Calculated properties

We ran r²SCAN+U on NaLiFeO3 [C2/c] and found that its volume is 9.7 Å³/atom.